Simulation summary

CaPtSi3 (space group I4mm) by r2SCAN -> share of sunlight that a flat surface absorbs 42 %, plasmonic quality −ε1/ε2 at 633 nm 0.19, reflectance at 633 nm 53 %, transmittance of daylight through a film 10 nm thick 34 %, contrast of the reflectance between polarisations at 633 nm 24 points, ratio of the second-greatest to the greatest of the three principal plasma energies 1
orthorhombic NaOH (space group #57) by r2SCAN -> harmonic heat capacity per volume at 298 K by r2SCAN 3.04 MJ/(m³·K)
trigonal ZrP2O6F2 (space group #164) by r2SCAN -> electronic permittivity 2.72
tetragonal Pt5PbSn intermetallic (space group #123) by r2SCAN -> energy of formation -0.2 eV per atom